HSE06 gives monoclinic Ta3Cd2O8 (C2/m) (remark: doubtful: it includes the strain energy of another functional's geometry) a formation enthalpy of -2.2 eV/atom.

HISS gives rhombohedral Ni3PtCa2 (R-3m) a lowest optical-branch frequency at the BZ center (negative for an imaginary mode) of 111.8 cm⁻¹.